Computed values

compound & symmetry & theory & bulk modulus [GPa] & experimental value \\
\hline
Mn2Pd4InSb & R-3m & r2SCAN meta-GGA & 135 & - \\
cubic Ca₂Sn & - & r2SCAN+rVV10 & 34 & - \\
Sc₇CrB₁₆ & P6/mmm & DFT (PBEsol) & 210 & - \\
Y₂AsO & R3̄m & r2SCAN meta-GGA & 106 & - \\
Ta₁₈HgGe₁₁ & C2 & r2SCAN meta-GGA & 203 & - \\
Hf₆N₅ & C2/m & r2SCAN meta-GGA & 250 & - \\
CaNi₄O₈ & R3̄m & r2SCAN meta-GGA & 108 & - \\
NdNiGe₂ & Cmcm & r2SCAN meta-GGA & 106 & - \\
Li₄Cr₃Ti₃V₂O₁₆ & P1 & r2SCAN meta-GGA & 138 & - \\
SrAuGa & Imm2 & r2SCAN+rVV10 & 57 & - \\
MgCd₂Te₂S & Cmc2₁ & r2SCAN+rVV10 & 47 & - \\
Cu2Al2Se3S & C2 & r2SCAN meta-GGA & 76 & - \\
pyrope (Mg₃Al₂Si₃O₁₂) & - & r2SCAN meta-GGA & 175 & bulk modulus = 172.8 GPa (pyrope) \\
CaMgTi₂O₆ & R3 & r2SCAN+U & 158 & - \\
Ca₃Ir₄Ge₄ & I4̄3m & r2SCAN meta-GGA & 133 & - \\
Ag2SnTe2S & Cmc21 & r2SCAN meta-GGA & 43 & - \\